zirconium(I) chloride, neutral Cl vacancy in a sheet, 36-atom cell; DFT (r2SCAN) (remark: doubtful); WF: 4.49 eV
Sr2Ca2Zn3(10-11) surface (space group R-3m, No. 166), 8.9 Å film; HSE12; WF: 2.79 eV
ThCd2(10-11) surface (space group P6/mmm, No. 191), 10.6 Å film; r2SCAN+SOC; WF: 3.68 eV
Pt5Cu(110) surface (space group C2/m, No. 12), 10.7 Å film; HSE12s; WF: 5.12 eV
MoNi2Al(110) surface (space group P4/mmm, No. 123), 5.7 Å film; DFT (r2SCAN); WF: 4.56 eV
IrPtGe4, (110)-cut slab, about 8 Å thick, with Ru for the outermost Ir; optB88-vdW; WF: 4.80 eV
SrCuGe(11-20) surface (space group P-6m2, No. 187), 8.3 Å film; DFT-PBEsol; WF: 3.43 eV
CaRuRhC2(100) surface (space group I-4m2, No. 119), 3.7 Å film; rev-vdW-DF2 (remark: doubtful); WF: 5.01 eV
Y3PdAg2(110) surface (space group P4/mmm, No. 123), 5.0 Å film; optB88-vdW; WF: 3.34 eV
MnGeTe3 (space group R-3, No. 148), freestanding sheet, 1 layer; r2SCAN+rVV10; WF: 5.11 eV
disilicon carbide(110) surface (space group P2/m, No. 10), 7.7 Å film; BLYP; WF: 3.95 eV
CaPtGa2, (010) film, about 10 Å thick, with Ba for the outermost Ca; HISS; WF: 1.75 eV
Pt2PdB(100) surface (space group Cmcm, No. 63), 8.4 Å film; DFT (LDA); WF: 5.30 eV
vanadium tetraphosphide(001) surface (space group C2/c, No. 15), 5.4 Å film; DFT-PBEsol; WF: 5.05 eV
Au2SnBi (space group P-6m2), (11-20) surface, 4.5 Å film; DFT-PBEsol; WF: 4.12 eV
TiAl3, (111) film, about 9 Å thick, with Rh for the outermost Al; DFT-PBEsol; WF: 4.38 eV